Within r²SCAN+rVV10, Sn2RuTe2 (P2_1) is found to have a net spin moment of 0.00 μ_B/atom.
Within DFT-r2SCAN, a (110)-oriented triclinic CaGe2O5 surface is found to have a surface formation energy of 0.68 J m⁻².